Simulation summary

Within HSE06 hybrid DFT, a complex of one nitrogen vacancy and 2 hydrogen atoms near the interface of Si2N2O on Si(001) (0.2 Å from interface 1 on the Si side) (remark: one site in one model; not checked against measurements) is found to have a binding energy (positive if bound) relative to 2 separate atoms of interstitial H 4.5 Å into the amorphous Si2N2O (Fermi level at the CBM of Si) of -0.27 eV.